Within r2SCAN+rVV10, the band of the antisymmetric C-H stretch of CH3 bonded to two Al (the higher in wavenumber of 2 such; one mode per cell) at the reacting site after the step O-SiMe3* + Al2Me6 → O-Al2Me5* + SiMe4 (earlier: SiMe3(NMe2) binds at O-H and loses NMe2 as HNMe2) on SiO2(101) (α-cristobalite, 4.9 single silanols/nm²) (1.6 nm² per periodic cell) (remark: not checked against measurements; the product may have lower forms) is found to have an I_IR per cell (E ⊥ surface) of 0.0 km/mol.
A Zr atom (in C11H24N3Zr; bonded to 3 N and 2 C, and to 2 O of the surface) of reacted ZrCp(NMe2)3 (turned into C11H24N3Zr (with H from the slab, on Hf and O)) on hydroxyl-covered monoclinic HfO2(001) with a bridging OH density of 7.6 × 10¹⁴ cm⁻² (0.95 nm⁻² coverage) was studied in r2SCAN+rVV10 (remark: other products may be lower), where its distance from Zr to its nearest bonded N neighbour equals 2.07 Å, its length of the longest zirconium–nitrogen bond equals 2.49 Å, its distance from Zr to its nearest bonded C neighbour equals 2.50 Å, its length of the longest zirconium–carbon bond equals 2.63 Å, its shortest Zr–O bond length to the surface equals 2.11 Å and its d_max(Zr–O_surf) equals 2.15 Å.